Computed values

- Ag$_{2}$SO$_{4}$(001)/Cu$_{2}$O(111) interface: r2SCAN+rVV10 ideal work of separation 1.37 J/m^2, shortest distance across the interface 1.88 Å, interface dipole -0.337 eV
- Pt(110)/Mn$_{3}$Ga(001) interface, lattice match 2: r2SCAN+rVV10 ideal work of separation 5.14 J/m^2, shortest distance across the interface 2.56 Å, ΔΦ (Pt relative to Mn$_{3}$Ga) 1.17 eV
- HfTe$_{2}$(0001)/Ru(10$\bar{1}$0) interface, lattice match 3: r2SCAN+rVV10 ideal work of separation 1.58 J/m^2, shortest distance across the interface 2.54 Å, ΔΦ (HfTe$_{2}$ relative to Ru) -0.0763 eV
- P63/mmc Ti3SiC2(0001) on R-3 La4Ti3O12(0001): r2SCAN+rVV10 (remark: this method failed a lab check: work of separation) ideal work of separation 2.16 J/m^2
- Cu$_{3}$Au(110)/CeO$_{2}$(110) interface: r2SCAN+rVV10 (remark: this method failed a lab check: work of separation) ideal work of separation 2.06 J/m^2
- CoPt(001)/ZrIr$_{3}$(100) interface: r2SCAN+rVV10 ideal work of separation 6.24 J/m^2, shortest distance across the interface 2.56 Å, ΔΦ (CoPt relative to ZrIr$_{3}$) -0.804 eV
- Ca$_{2}$Sn(100)/Lu$_{2}$SiO$_{5}$(11$\bar{1}$) interface: r2SCAN+rVV10 ideal work of separation 1.36 J/m^2, shortest distance across the interface 2.23 Å, interface dipole 0.488 eV
- ZnSe(111)A/RuAl$_{2}$(001) interface: r2SCAN+rVV10 ideal work of separation 1.39 J/m^2, shortest distance across the interface 2.31 Å, interface dipole 1.29 eV
- SrHfO$_{3}$(010)/GaAs(100) interface, lattice match 2: r2SCAN+rVV10 ideal work of separation 1.38 J/m^2, shortest distance across the interface 1.88 Å, interface dipole -0.637 eV
- CuAu(101) on SnO(001) (litharge structure): r2SCAN+rVV10 (remark: this method failed a lab check: a work of adhesion's change between two substrates) ideal work of separation 1.05 J/m^2, work of adhesion (capped at twice the metal surface energy) 1.05 J/m^2, Young–Dupré contact angle 105 °
- HgI$_{2}$(001)/Rb$_{2}$SnCl$_{6}$(100) interface: r2SCAN+rVV10 ideal work of separation 0.105 J/m^2, shortest distance across the interface 3.51 Å, interface dipole 0.0428 eV
- Al-terminated Ti$_{3}$AlC$_{2}$(0001) (312 MAX structure)–NiAl(110) interface: r2SCAN+rVV10 ideal work of separation 2.93 J/m^2, work of adhesion (capped at twice the metal surface energy) 2.93 J/m^2, Young–Dupré contact angle 62.3 °, interfacial separation 2.08 Å